Calculated properties

1. Mg at the Σ5 (210)[001] symmetric tilt grain boundary of Cu (fcc), substitutional solute on the Cu site, 7.0 atoms nm⁻²: r2SCAN + Landauer transport (remark: this method missed its lab check on pure metals' clean boundaries; may not be converged) specific resistance added to the clean boundary's 0.091 fΩ m², specific resistance 0.232 fΩ m², mean electron reflection probability 21.2 %, Landauer conductance per area 0.9126 ×10¹⁵ S/m²
2. fluorine at a Σ13 (510)[001] symmetrical tilt grain boundary in body-centered cubic molybdenum, interstitial solute, N/A = 1.32 nm⁻²: LAK + Landauer transport (remark: the same calculation in r2SCAN missed its lab check on pure metals' clean boundaries; may not be converged) specific resistance added to the clean boundary's 0.259 fΩ m², specific resistance 0.884 fΩ m², mean electron reflection probability 51.3 %, Landauer conductance per area 0.5802 ×10¹⁵ S/m²
3. O interstitial at the asymmetric 86° (8 -9 1 5)/(4 -3 -1 -15) grain boundary in hcp Ru, site 136 of 143, sorted from most to least stable with an ML potential, 0.97 solute atoms nm⁻²: PBEsol + Landauer transport (remark: the same calculation in r2SCAN missed its lab check on pure metals' clean boundaries) specific resistance added to the clean boundary's 0.030 fΩ m², specific resistance 0.846 fΩ m², mean electron reflection probability (incident from the (8 -9 1 5) grain) 55.1 %, mean electron reflection probability (incident from the (4 -3 -1 -15) grain) 60.9 %, Landauer conductance per area 0.6857 ×10¹⁵ S/m²